Within HSE06, Cs2ZnCl4 (Pnma) is found to have a calculated E$_{g}$ of 6.2 eV.

FrNiNbO$_{2}$F$_{4}$ (C2) was studied in r2SCAN+U, where its avg. Bader vol. (Fr) equals 41.0 Å3, its avg. Bader vol. (Ni) equals 8.8 Å3, its avg. Bader vol. (Nb) equals 9.0 Å3, its avg. Bader vol. (O) equals 15.3 Å3 and its avg. Bader vol. (F) equals 14.2 Å3.

RhIrGa2 (P4/mmm) was studied in r2SCAN, where its ε″ (interband, 3 eV) equals 13 and its ε″ (interband, 5 eV) equals 5.4.

EuCoTeO6 (P-31c) was studied in r2SCAN+U, where its 5d orbital population per Eu atom (occupied states) equals 1.0, its centroid of the occupied Eu 5d PDOS (E$_{VBM}$ = 0) equals -3.33 eV, its 4f orbital population per Eu atom (occupied states) equals 6.2, its centroid of the occupied Eu 4f PDOS (E$_{VBM}$ = 0) equals -1.00 eV, its 3d orbital population per Co atom (occupied states) equals 7.1 and its centroid of the occupied Co 3d PDOS (E$_{VBM}$ = 0) equals -2.02 eV.